DFT results

Within hybrid DFT (HSE06), the Ga-K pair (Ga_Si–Kᵢ) in alpha-quartz silicon(IV) oxide (charge +1, spin 1/2, about C1 symmetry, nucleus: O with 1 Si at 1.62 Å, 1 Ga at 1.81 Å and 1 K at 2.77 Å, 2.47 Å from the atom with the most spin) (remark: HSE06, which gave the structure, may spread the hole too far; the sign means little, as η is near 1) is found to have a ¹⁷O quadrupole coupling constant of 4.56 MHz and an EFG asymmetry (Vxx − Vyy)/Vzz of 0.95.

C on O's site next to N on O's site in HfO2 in Pca21 (charge 0, spin 1/2, on the O site with 4 Hf at a mean 2.18 Å and the O site with 4 Hf at a mean 2.18 Å, about C1 symmetry, nucleus: O with 3 Hf at 2.04 to 2.15 Å, 2.73 Å from the atom with the most spin) was studied in r2SCAN on HSE06 geometries (remark: the electron may be partly the host's own), where its ¹⁷O quadrupole coupling constant equals 1.60 MHz and its spin density integrated over the atom's Voronoi cell equals 0.032 electrons.

Within r2SCAN on HSE06 geometries, the Ca-Ge pair (Ca_Al–Ge_Al) in alpha-aluminum(III) oxide in R3̄c, #167 (charge +2, spin 1, about C1 symmetry, nucleus: O with 4 Al at 1.87 to 2.19 Å and 1 O at 2.14 Å, with the most spin) is found to have a ¹⁷O quadrupole coupling constant of -7.90 MHz and a spin density integrated over the atom's Voronoi cell of 0.475 electrons.

Within r2SCAN on HSE06 geometries, Fe on Ga's site next to Zn on Ga's site in beta-Ga2O3 in C2/m (charge +1, spin 3/2, on the Ga site with 4 O at a mean 1.84 Å and the Ga site with 6 O at a mean 2.00 Å, about C1 symmetry, nucleus: O with 1 Fe at 1.90 Å and 3 Ga at 1.92 to 2.17 Å, 1.9 Å from the atom with the most spin) (remark: the ground state is unsure) is found to have a ¹⁷O quadrupole coupling constant of -4.72 MHz and a spin density integrated over the atom's Voronoi cell of -0.029 electrons.

Within r2SCAN on HSE06 geometries, the Ta-vacancy pair (Ta_Zr–V_O) in monoclinic zirconium(IV) oxide in P2₁/c, #14 (charge 0, spin 1/2, on the O site with 4 Zr at a mean 2.21 Å, about C1 symmetry, nucleus: O with 3 Zr at 2.16 to 2.27 Å and 1 Ta at 2.22 Å, 2.22 Å from the atom with the most spin) is found to have a ¹⁷O quadrupole coupling constant of -1.41 MHz and a spin density integrated over the atom's Voronoi cell of 0.037 electrons.

The F-H pair (F_O–Hᵢ) in HfSiO₄ (hafnium(IV) silicate) in I4₁/amd, #141 (charge -1, spin 1/2, about C1 symmetry, nucleus: O with 1 Si at 1.65 Å and 2 Hf at 2.16 to 2.22 Å, 4.43 Å from the atom with the most spin) was studied in DD-PBE0 on HSE06 geometries (remark: this charge is never the stable one; the sign means little, as η is near 1), where its ¹⁷O quadrupole coupling constant equals 3.34 MHz.

The C-Sc pair (C_O–Sc_Hf) in ordered Hf₀.₅Zr₀.₅O₂ in Pc, #7 (polar orthorhombic phase, Hf and Zr in alternate (001) planes, charge 0, spin 1/2, on the O site with 2 Hf and 1 Zr at a mean 2.11 Å, about C1 symmetry, nucleus: O with 2 Hf at 2.13 to 2.18 Å and 2 Zr at 2.16 to 2.28 Å, 4.39 Å from the atom with the most spin) was studied in r2SCAN on HSE06 geometries (remark: this charge is never the stable one), where its ¹⁷O quadrupole coupling constant equals -1.30 MHz and its spin density integrated over the atom's Voronoi cell equals 0.020 electrons.

A Pt substitutional on Ti in rutile titanium(IV) oxide (charge -1, spin 1/2, about D2h symmetry, nucleus: O with 2 Ti at 1.87 to 1.88 Å and 1 Pt at 2.08 Å, 2.08 Å from the atom with the most spin, mean of 2 alike) was studied in r2SCAN on HSE06 geometries, where its ¹⁷O quadrupole coupling constant equals -4.90 MHz and its spin density integrated over the atom's Voronoi cell equals 0.041 electrons.

Within r2SCAN on HSE06 geometries, the Al-Al pair (Al_Ge–Al_Ge) in quartz-type germanium(IV) oxide (charge -1, spin 1/2, about C1 symmetry, nucleus: O with 1 Ge at 1.71 Å and 1 Al at 1.73 Å, 2.73 Å from the atom with the most spin) is found to have a ¹⁷O quadrupole coupling constant of -5.66 MHz and a spin density integrated over the atom's Voronoi cell of 0.074 electrons.

The N-N pair (N_O–N_O) in rock-salt magnesium monoxide (charge +2, spin 1, about D2h symmetry, nucleus: O with 6 Mg at 2.06 to 2.17 Å, 3.41 Å from the atom with the most spin, mean of 8 alike) was studied in r2SCAN on HSE06 geometries, where its ¹⁷O quadrupole coupling constant equals -0.84 MHz and its spin density integrated over the atom's Voronoi cell equals 0.003 electrons.